formula; system; theory; remark; Gibbs energy of the product complex relative to the separated reactants (25 °C) [kJ/mol]
acid-hydrolytic rupture of the Si–N linkage of SiF3-N(SiH3)2 (a molecular model of silicon nitride) by H3O⁺ in aqueous media; associative pathway, 4 additional explicit waters, etchant concentration 1 mol/L; r2SCAN-D4/SMD//B3LYP-D4; "this method missed its lab check; probably too high, as the hydronium must stay beside the bond"; -12.9